Within transition-state theory on rev-vdW-DF2//r²SCAN+rVV10, the reaction C6H15Si* + H2 → C6H16Si + H* at a full inhibitor layer of butyl(dimethylamino)dimethylsilane (bound by SiMe2(nBu)(NMe2) + H* → SiC6H15* + C2H7N; 2.7 per nm²) on a-Al2O3 with a surface OH coverage of 7.2 per nm² (1.11 nm² cell, gas at 10 Pa) (remark: r2SCAN+rVV10 missed its lab check on layers' densities and losses; one patch of a glass that a learned potential made; the slab has a lower form; with estimated vibrations) is found to have a log10 of the site-normalised net rate (s⁻¹) at 150 °C, parallel reactions not considered of -24.5, a log10 of the site-normalised net rate (s⁻¹) at 250 °C, parallel reactions not considered of -19.4, a log10 of the site-normalised net rate (s⁻¹) at 350 °C, parallel reactions not considered of -15.9 and a log10 of the site-normalised net rate (s⁻¹) at 450 °C, parallel reactions not considered of -13.4.
Within transition-state theory on HSE06-D3(BJ)//r²SCAN+rVV10, the reaction Ru(PhEt)(Et-chd) → Ru(PhEt)* + Et-chd (Ru(PhEt)(Et-chd) = (1-ethyl-1,4-cyclohexadiene)(ethylbenzene)ruthenium) at a full inhibitor layer of (dimethylamino)trimethylsilane (bound by SiMe3(NMe2) + H* → SiC3H9* + C2H7N; 0.7 per nm²) on methylated amorphous SiO2 with 2.8 Si-CH3/nm² and 1.4 OH/nm² (model of SiOCH) (1.45 nm² cell, gas at 10 Pa) (remark: not checked against measurements; crowded by its periodic images; no saddle was found; one patch of a glass that a learned potential made; the products lie above the transition state; the slab may have a lower form; with estimated vibrations) is found to have a log10 of the site-normalised net rate (s⁻¹) at 150 °C, parallel reactions not considered of -33.0, a log10 of the site-normalised net rate (s⁻¹) at 250 °C, parallel reactions not considered of -25.9 and a log10 of the site-normalised net rate (s⁻¹) at 350 °C, parallel reactions not considered of -21.0.
The reaction HfCl4 → HfCl3* + Cl* at a full inhibitor layer of phenol (bound by phenol → C6H5O* + ½ H2; 2.7 per nm²), less one molecule per cell, on bare W(110) (1.48 nm² cell, gas at 10 Pa) was studied in transition-state theory on r²SCAN+rVV10 (remark: not checked against measurements; the product can fall back, so it assumes a further step that takes 1 s; with estimated vibrations), where its log10 of the site-normalised net rate (s⁻¹) at 150 °C, parallel reactions not considered equals -5.5, its log10 of the site-normalised net rate (s⁻¹) at 250 °C, parallel reactions not considered equals -4.3 and its log10 of the site-normalised net rate (s⁻¹) at 350 °C, parallel reactions not considered equals -3.6.
Within transition-state theory on ωB97M-V//r²SCAN+rVV10, the reaction N-H* + Ru(PhEt)(Et-chd) → N-Ru(Et-chd)(PhEt·H)* (Ru(PhEt)(Et-chd) = (1-ethyl-1,4-cyclohexadiene)(ethylbenzene)ruthenium) on amorphous Si2N2O slab bearing NH2 (1.7 nm⁻²), OH (3.4 nm⁻²) and NH (3.4 nm⁻²) (1.18 nm² cell, gas at 10 Pa) (remark: r2SCAN+rVV10 missed its lab check on sticking probabilities; a lower path may exist; crowded by its periodic images; its edge-sharing tetrahedra may be unusually reactive; one patch of a glass that a learned potential made; the product can fall back, so it assumes a further step that takes 1 s; the slab has a lower form; with estimated vibrations) is found to have a log10 of the site-normalised net rate (s⁻¹) at 150 °C, parallel reactions not considered of -22.3, a log10 of the site-normalised net rate (s⁻¹) at 250 °C, parallel reactions not considered of -21.1, a log10 of the site-normalised net rate (s⁻¹) at 350 °C, parallel reactions not considered of -20.4 and a log10 of the site-normalised net rate (s⁻¹) at 450 °C, parallel reactions not considered of -19.8.
Within transition-state theory on r²SCAN+rVV10, the reaction MoOF3* + H2 → MoHOF2* + HF on Cu2O(100), 5.6 bridging OH per nm², as native-oxide model for Cu, with O-MoOF3* from MoOF4 + O-H* → O-MoOF3* + HF (1.43 nm² cell, gas at 10 Pa) (remark: not checked against measurements; the precursor's own reaction is doubtful) is found to have a log10 of the site-normalised net rate (s⁻¹) at 150 °C, parallel reactions not considered of -11.8, a log10 of the site-normalised net rate (s⁻¹) at 250 °C, parallel reactions not considered of -8.5, a log10 of the site-normalised net rate (s⁻¹) at 350 °C, parallel reactions not considered of -6.4 and a log10 of the site-normalised net rate (s⁻¹) at 450 °C, parallel reactions not considered of -5.0.
Within transition-state theory on optB88-vdW//r²SCAN+rVV10, the reaction Hf(NMe2)4 → Hf(NMe2)3* + NMe2* (Hf(NMe2)4 = tetrakis(dimethylamido)hafnium) at a full inhibitor layer of butanethiol (bound by BuSH + OH* → C4H9S* + H2O; 5.5 per nm²) on hydroxylated wurtzite ZnO(0001) (5.6 bridging OH/nm²) (1.44 nm² cell, gas at 10 Pa) (remark: not checked against measurements; from a constrained structure, not a true saddle; the final products' energy is unknown; the polar slab has an unscreened field; with estimated vibrations) is found to have a log10 of the site-normalised net rate (s⁻¹) at 150 °C, parallel reactions not considered of -126.5, a log10 of the site-normalised net rate (s⁻¹) at 250 °C, parallel reactions not considered of -103.8 and a log10 of the site-normalised net rate (s⁻¹) at 350 °C, parallel reactions not considered of -88.3.
The reaction MoCl5 → MoCl4* + Cl* at a full inhibitor layer of (dimethylamino)dimethyl(3,3,3-trifluoropropyl)silane (bound by SiMe2(C2H4CF3)(NMe2) → SiC7H15NF3* + ½ H2; 2.0 per nm²) on clean Mo(110) (1.54 nm² cell, gas at 10 Pa) was studied in transition-state theory on rev-vdW-DF2//r²SCAN+rVV10 (remark: not checked against measurements; from a constrained structure, not a true saddle; other bonds change too; the adsorbed precursor is ionized, so this holds only at about one per cell; the top may be a constrained point on the way into the layer; with estimated vibrations), where its log10 of the site-normalised net rate (s⁻¹) at 250 °C, parallel reactions not considered equals 2.4, its log10 of the site-normalised net rate (s⁻¹) at 400 °C, parallel reactions not considered equals 3.2 and its log10 of the site-normalised net rate (s⁻¹) at 550 °C, parallel reactions not considered equals 2.6.
The reaction HfCl4 → HfCl3* + Cl* at a full inhibitor layer of aniline (bound by aniline → C6H6N* + ½ H2; 4.0 per nm²) on Ru(0001), with a quarter layer of O in hcp hollows (2×2) (1.76 nm² cell, gas at 10 Pa) was studied in transition-state theory on r²SCAN+rVV10 (remark: not checked against measurements; an inhibitor lifts off the surface, over an unknown barrier; from a constrained structure, not a true saddle; includes a rearrangement of the surface; other bonds change too; the inhibitors move aside, over an unknown barrier; the product can fall back, so it assumes a further step that takes 1 s; the top may be a constrained point on the way into the layer; with estimated vibrations), where its log10 of the site-normalised net rate (s⁻¹) at 150 °C, parallel reactions not considered equals -5.5, its log10 of the site-normalised net rate (s⁻¹) at 250 °C, parallel reactions not considered equals -6.4 and its log10 of the site-normalised net rate (s⁻¹) at 350 °C, parallel reactions not considered equals -7.5.
The reaction C6H4N3* + H2O → benzotriazole + OH* at a full inhibitor layer of benzotriazole (bound by benzotriazole + OH* → C6H4N3* + H2O; 4.2 per nm²) on a-HfO2 with a surface OH coverage of 6.7 per nm² (1.19 nm² cell, gas at 10 Pa) was studied in transition-state theory on ωB97M-V//r²SCAN+rVV10 (remark: r2SCAN+rVV10 missed its lab check on layers' densities and losses; one patch of a glass that a learned potential made; the loss may only thin the layer), where its log10 of the site-normalised net rate (s⁻¹) at 150 °C, parallel reactions not considered equals 2.6, its log10 of the site-normalised net rate (s⁻¹) at 250 °C, parallel reactions not considered equals 3.4, its log10 of the site-normalised net rate (s⁻¹) at 350 °C, parallel reactions not considered equals 3.8 and its log10 of the site-normalised net rate (s⁻¹) at 450 °C, parallel reactions not considered equals 4.0.
The reaction [CH3O]* + Mo(cht)(CO)3 → [CH3O]Mo(cht)(CO)2* + CO (Mo(cht)(CO)3 = tricarbonyl(cycloheptatriene)molybdenum) at a full inhibitor layer of trimethoxy(propyl)silane (bound by Si(nPr)(OMe)3 → SiC5H13O2* + CH3O*; 1.7 per nm²) on clean (100) surface of TiN (1.78 nm² cell, gas at 10 Pa) was studied in transition-state theory on r²SCAN+rVV10 (remark: not checked against measurements; a spectator ligand has slipped on or left its metal; an unconfirmed saddle; the separated products may be too high; with estimated vibrations), where its log10 of the site-normalised net rate (s⁻¹) at 150 °C, parallel reactions not considered equals -14.2, its log10 of the site-normalised net rate (s⁻¹) at 250 °C, parallel reactions not considered equals -12.1 and its log10 of the site-normalised net rate (s⁻¹) at 350 °C, parallel reactions not considered equals -10.7.
The reaction N-H* + HfCl4 → N-HfCl3* + HCl at a full inhibitor layer of pinacolborane (bound by HBpin + H* → BC6H12O2* + H2; 1.7 per nm²), less one molecule per cell, on amorphous Si3N4 with 4.3 NH2 and 4.3 NH per nm² (1.16 nm² cell, gas at 10 Pa) was studied in transition-state theory on r²SCAN+rVV10 (remark: not checked against measurements; its edge-sharing tetrahedra may be unusually reactive; one patch of a glass that a learned potential made; the slab has a lower form; with estimated vibrations), where its log10 of the site-normalised net rate (s⁻¹) at 150 °C, parallel reactions not considered equals 2.0, its log10 of the site-normalised net rate (s⁻¹) at 250 °C, parallel reactions not considered equals 4.0 and its log10 of the site-normalised net rate (s⁻¹) at 350 °C, parallel reactions not considered equals 4.1.
Within transition-state theory on ωB97M-V//r²SCAN+rVV10, the reaction O-H* + MoO2Cl2 → O-MoO2Cl* + HCl at a full inhibitor layer of trimethoxy(propyl)silane (bound by Si(nPr)(OMe)3 + H* → SiC5H13O2* + CH4O; 2.0 per nm²) on a-WO3 with 4.1 OH/nm² (W native oxide model) (1.46 nm² cell, gas at 10 Pa) (remark: not checked against measurements; a product has no bond to the surface, and might desorb; a surface atom is drawn up, over an unknown barrier; from a constrained structure, not a true saddle; one patch of a glass that a learned potential made; the separated products may be too high; with estimated vibrations) is found to have a log10 of the site-normalised net rate (s⁻¹) at 250 °C, parallel reactions not considered of -4.0, a log10 of the site-normalised net rate (s⁻¹) at 400 °C, parallel reactions not considered of -3.3 and a log10 of the site-normalised net rate (s⁻¹) at 550 °C, parallel reactions not considered of -2.8.